DFT results

DFT (r2SCAN) run on Gd4B4O11F2 [C2/c] finished: C44 = 64.3 GPa, C55 = 63.7 GPa, C66 = 73.4 GPa, C15 = -17.7 GPa, C25 = -9.5 GPa, C35 = 1.9 GPa
DFT (r2SCAN) run on Y2Rh3IrSi4 [P-4m2] finished: C11 = 288 GPa, C12 = 135 GPa, C13 = 102 GPa, C33 = 282 GPa, C44 = 101 GPa, C66 = 139 GPa
r2SCAN+rVV10 run on C16H18S2 [P-1] finished: C24 = 0.2 GPa, C25 = 0.8 GPa, C26 = -0.9 GPa, C34 = -7.1 GPa, C35 = 6.3 GPa, C36 = -0.8 GPa
r2SCAN+rVV10 run on LaInSb2 [P4/mmm] finished: C11 = 75.8 GPa, C12 = 45.3 GPa, C13 = 53.1 GPa, C33 = 83.6 GPa, C44 = 34.3 GPa, C66 = 8.3 GPa